DD-PBE0 on HSE06 geometries gives Ga on Al's site next to Zr on Al's site in wurtzite AlN in P63mc (charge 0, spin 1/2, about Cs symmetry, nucleus: Al with 4 N at 1.87 to 1.93 Å, 2.93 Å from the atom with the most spin, mean of 2 alike) a quadrupole coupling constant CQ(²⁷Al) of -4.16 MHz and a local spin population from Voronoi analysis of 0.022 electrons.